Calculated properties

Task: estimate the DFT (LDA) result for Ca2Si3C [R32].
Answer: density of states within about 0.4 eV of the Fermi level 0.303 states/eV per atom

Task: estimate the DFT-PBEsol result for the (001) surface of LiScO2 [P41212] (8.2 Å film).
Answer: electron affinity 1.62 eV

Q: What does DFT (r2SCAN) give for marcasite-type ruthenium diarsenide [Pnnm, no. 58]?
A: The computed smallest direct gap is 0.920 eV.

Task: estimate the revPBE+D3(BJ) result for As substituting for C in In2CO [P-6m2] (1 in 8).
Answer: density of states within about 0.4 eV of the Fermi level 0.065 states/eV per atom